Calculated properties

With vdW-DF-C09, we obtain for In1 Sb1 Te3 (space group Cm) (remark: doubtful: it includes the strain energy of another functional's geometry) a ΔE relative to the Cmc21 configuration of 2.042 meV/atom.

Calculations on NaSnBr3 (space group P1, No. 1) with LDA (remark: doubtful: it includes the strain energy of another functional's geometry) yield a ΔE relative to the Cmc21 configuration of -3.969 meV/atom.